Q: What does LDA give for TiZrN2 (space group P-6m2, no. 187)?
A: The volume is 10.3 Å³ per atom.

Task: estimate the GGA-PBEsol result for Pb2Pt2YGd (space group R3m, no. 160).
Answer: calculated band gap 0.00 eV

Task: estimate the TPSS result for HfZrV2S8 (space group P2/m) (+2.25% shear strain between [010] and [100]).
Answer: density of states within about 0.4 eV of the Fermi level 0.462 states/eV per atom, spin polarisation near the Fermi level 74.62 % and largest spin moment on one atom 1.097 μB

Task: estimate the PBE+U result for Cr4MgO7 (space group C2/c, no. 15).
Answer: formation energy -2.17 eV per atom

Task: estimate the PET-MAD-S 1.6 (machine-learned potential) result for NbV2CN2 (space group Immm, no. 71).
Answer: formation energy -0.98 eV per atom

Q: What does PET-MAD-S 1.6 (machine-learned potential) give for HfSiO4 (space group Cmmm) (+2.4% biaxial strain in the (001) plane, other dimensions held)?
A: The lowest optical phonon at the zone centre (negative if imaginary) is 176.1 cm⁻¹.

Q: What does PBE+U give for V3NiKO9 (space group R3, no. 146)?
A: The volume is 18.3 Å³ per atom.

Task: estimate the SCAN result for Ni2Pt3CoFe2 (space group Pmm2, no. 25).
Answer: density of states within about 0.2 eV of the Fermi level 0.391 states/eV per atom, spin polarisation near the Fermi level -30.60 % and largest spin moment on one atom 3.396 μB

Q: What does LDA give for α-GeSe (space group Pnma, no. 62) (-2.4% biaxial strain parallel to (100), zero out-of-plane strain)?
A: The energy relative to the unstrained cell is 10.68 meV/atom and the mean in-plane stress, positive in tension is -3.277 GPa.

Q: What does PET-OMAD-S (machine-learned potential) give for CaSrSbI (space group Pmmm, no. 47)?
A: The formation energy is -1.29 eV per atom.

Task: estimate the LDA result for GeSi2 (space group C2/m, no. 12) (+3% [100] uniaxial strain, lateral dimensions fixed) (remark: doubtful: the gap is so narrow that the bands may be inverted).
Answer: hole mass (harmonic mean over directions) 0.190 m_e

Task: estimate the GGA-PBEsol result for Al2RhTi (space group I4/mmm, no. 139) (with the lattice vectors of TiCoAl2).
Answer: density of states within about 0.2 eV of the Fermi level 0.805 states/eV per atom, mean Fermi velocity 2.357 10⁵ m/s, spin polarisation near the Fermi level 71.52 % and largest spin moment on one atom 0.865 μB